Within r²SCAN, BaCdAs2O7 (P-1) (remark: without LO-TO splitting) is found to have a highest-frequency Γ mode without LO–TO splitting of 881 cm⁻¹.

Within r²SCAN, ordered In0.25Al0.75As (P-43m) is found to have an average on-site IFC (In) of 148 N/m, an average on-site IFC (Al) of 152 N/m and an average on-site IFC (As) of 169 N/m.

NASICON-type AgTi2(PO4)3 was studied in r²SCAN, where its square root of the per-axis mean-square displacement (MSD) of Ag at 0 K equals 0.064 Å, its square root of the per-axis mean-square displacement (MSD) of Ti at 0 K equals 0.039 Å, its square root of the per-axis mean-square displacement (MSD) of P at 0 K equals 0.040 Å and its square root of the per-axis mean-square displacement (MSD) of O at 0 K equals 0.063 Å.

B2 AuZn (Pm-3m) was studied in r²SCAN, where its plasma frequency equals 9.7 eV, its ⟨v_F²⟩^(1/2) equals 1.57 ×10⁶ m/s, its Allen–Dynes logarithmically averaged phonon energy equals 4.6 meV, its Allen–Dynes root-mean-square phonon frequency ω2 equals 8.4 meV, its λ⟨(ħω)²⟩ equals 52 meV² and its median phonon energy weighted by α²F(ω)/ω equals 4.8 meV.

Within r²SCAN, Lu6IrO12 (R-3) (for T = 300 K) is found to have a grain-interior phonon thermal conductivity parallel to a at 100 nm grain size of 2.5 W/m·K, a phonon thermal conductivity in the b direction inside one 100 nm grain of 2.5 W/m·K and a κL along c in a single 100 nm grain of 3.3 W/m·K.

Zn2Fe(PO4)2 (P-1) was studied in r2SCAN+U, where its cv at 298 K equals 0.586 J g⁻¹ K⁻¹.

Cu2HgIn2S5 (Cm) was studied in r2SCAN with spin–orbit coupling (remark: The undoped crystal's own electrons and holes change the coefficient by 10 μV/K or more up to 10¹⁹ per cm³ at 300 K, up to 10²⁰ at 600 K and up to 10²⁰ at 900 K, and the second set's often at heavier doping and lower temperature too. Those values, of which some even have their sign reversed, hang on the gap, and on giving electrons and holes the same relaxation time. r2SCAN usually makes a gap too narrow. HSE06 gives these bands a gap of 0.75 eV), where its intrinsic Seebeck coefficient along the direction of highest electrical conductivity at 300 K equals 28 uV/K, its intrinsic Seebeck coefficient along the direction of highest electrical conductivity at 600 K equals 23 uV/K, its intrinsic Seebeck coefficient along the direction of highest electrical conductivity at 900 K equals 11 uV/K, its Seebeck coeff. (intrinsic, 2nd most conductive direction, 300 K) equals -78 uV/K, its Seebeck coeff. (intrinsic, 2nd most conductive direction, 600 K) equals -84 uV/K and its Seebeck coeff. (intrinsic, 2nd most conductive direction, 900 K) equals -87 uV/K.

Within r²SCAN, InAl7N8 (Cm) (remark: signs depend on the cell's orientation) is found to have a r42 Pockels coefficient of -0.09 pm/V, a r33 Pockels coefficient of 0.04 pm/V, a r13 Pockels coefficient of 0.03 pm/V and a r51 Pockels coefficient of 0.00 pm/V.